Compound  Case  Method  Remark  Result
P_Si in IrSi(011) (Si termination, depth 2.7 Å)  c > a > b cell setting  rev-vdW-DF2  this method missed its lab check on pure metals  energy change on replacing one silicon atom with phosphorus drawn from gaseous PH3 less 3/2 H2, the removed atom going to solid silicon 0.12 eV; segregation energy relative to the equivalent site 4.5 Å below the surface (negative if this site is favored) 0.11 eV
H-transfer step from adsorbed NH3 to the Ru(10-15) surface, NH3* → NH2* + H*  -  harmonic transition-state theory on optB88-vdW//rev-vdW-DF2  the same calculation in rev-vdW-DF2 missed its lab check on barriers  log10 of the forward rate constant in s⁻¹ at 200 °C 4.4; log10 of the forward rate constant in s⁻¹ at 300 °C 5.8; log10 of the forward rate constant in s⁻¹ at 400 °C 6.7; log10 of the reverse rate constant in s⁻¹ at 300 °C, per site at unit coverages 0.5; common logarithm of the reaction probability per molecule striking the surface from the gas at 300 °C 0.0
cyclo[CH(SiH3)CHCHCHCH]* dissociation to (Cp)* and SiH3* over the Si-terminated hexagonal MoSi2(10-11) surface  -  r2SCAN+rVV10//rev-vdW-DF2  not checked against measurements  energy change of the surface reaction, each species adsorbed on its own -0.30 eV
ZrCl4 on the wurtzite ZnO(10-10) facet, hydroxylated with 3.0 terminal and 3.0 bridging OH per nm² and carrying 3.0 H2O per nm²  molecularly adsorbed at 0.75 per nm²  r2SCAN+rVV10  not checked against measurements; a bond of the surface opens  electronic adsorption energy ΔE_ads, exothermic negative -2.32 eV